Formula & Symmetry & Case & Functional & Mean transverse strain ε$_{trans}$ [%] \\
\hline
AlSiO3 & P-31m & +1% uniaxial strain along [1-100] & DFT-HSE06 & -0.231 \\
Sn3S2Te4 & P3m1 & +1.5% uniaxial strain along [11-20] & rev-vdW-DF2 & -0.836 \\
Ga$_{2}$S$_{3}$ & Cm & +0.8% uniaxial strain along [001] & DFT-r2SCAN & -0.149 \\
Rb$_{2}$FeF$_{5}$ & P4/mmm & -3% uniaxial strain along [001] & DFT-HSE06 & 0.917 \\